La8Co2Pt3 [C2/m, monoclinic] / DFT (r2SCAN) / EFG Vzz (Co) 3.58 ×10²¹ V/m² / EFG asymmetry parameter η at the Co site 0.11 / absolute value of the nuclear quadrupole coupling constant of cobalt 36.4 MHz / highest zero-field quadrupole resonance frequency of the Co nuclei 7.79 MHz
K3Ag2PdF9 [P-3m1, trigonal] / DFT (r2SCAN) / EFG Vzz (Ag) -0.129 ×10²¹ V/m² / EFG asymmetry parameter η at the Ag site 0.00
Pd8Ga2Te [C2/m, monoclinic] / DFT (r2SCAN) / EFG Vzz (Ga) 1.96 ×10²¹ V/m² / EFG asymmetry parameter η at the Ga site 0.03 / absolute value of the nuclear quadrupole coupling constant of gallium 8.12 MHz / highest zero-field quadrupole resonance frequency of the Ga nuclei 4.06 MHz / EFG Vzz (Te) 6.17 ×10²¹ V/m² / EFG asymmetry parameter η at the Te site 0.88
CsZnI3 [Cmc21] / r2SCAN+rVV10 / EFG Vzz (Cs) 2.89 ×10²¹ V/m² / EFG asymmetry parameter η at the Cs site 0.19 / absolute value of the nuclear quadrupole coupling constant of cesium 0.240 MHz / highest zero-field quadrupole resonance frequency of the Cs nuclei 0.051 MHz / EFG Vzz (Zn) -2.79 ×10²¹ V/m² / EFG asymmetry parameter η at the Zn site 0.37
LiAu3TiTe4 [P-43m, cubic] / r2SCAN+rVV10 / EFG Vzz (Li) 0.00 ×10²¹ V/m² / EFG Vzz (Ti) 0.00 ×10²¹ V/m² / EFG Vzz (Te) -18.1 ×10²¹ V/m² / EFG asymmetry parameter η at the Te site 0.00
BaCd(SeO3)2 [Pnma] / DFT (r2SCAN) / EFG Vzz (Ba) -5.85 ×10²¹ V/m² / EFG asymmetry parameter η at the Ba site 0.63 / absolute value of the nuclear quadrupole coupling constant of barium 33.4 MHz / highest zero-field quadrupole resonance frequency of the Ba nuclei 17.7 MHz / EFG Vzz (Cd) 8.18 ×10²¹ V/m² / EFG asymmetry parameter η at the Cd site 0.18
Y3Co2In3 [Amm2, orthorhombic] / DFT (r2SCAN) / EFG Vzz (Co) -3.03 ×10²¹ V/m² / EFG asymmetry parameter η at the Co site 0.97 / absolute value of the nuclear quadrupole coupling constant of cobalt 30.8 MHz / highest zero-field quadrupole resonance frequency of the Co nuclei 5.94 MHz
PuBrF2 [Cmcm, orthorhombic] / r2SCAN+U / EFG Vzz (Br) 14.0 ×10²¹ V/m² / EFG asymmetry parameter η at the Br site 0.93 / absolute value of the nuclear quadrupole coupling constant of bromine 105 MHz / highest zero-field quadrupole resonance frequency of the Br nuclei 59.4 MHz / EFG Vzz (F) -4.10 ×10²¹ V/m² / EFG asymmetry parameter η at the F site 0.29